At the DFT-HSE06 level, K4ZrTe3Se (Pnma) shows a calculated band gap of 3.13 eV.
At the DFT-r2SCAN level, ScZrTc2 (Fm-3m) shows a formation energy of -0.22 eV/atom.
According to AMSET in r²SCAN with spin-orbit coupling, NaBiTe2 (R-3m) (temperature: 600, carriers: holes, doping: 19) has a Seebeck coefficient with 10¹⁹ holes per cm³ at 600 K by AMSET of 571 μV/K.
At the DFT-r2SCAN level, Au2GeS3 (Cmc21) shows a density of 6.51 g/cm³, an energy above competing phases of 53 meV/atom and a cohesive energy of 3.47 eV/atom.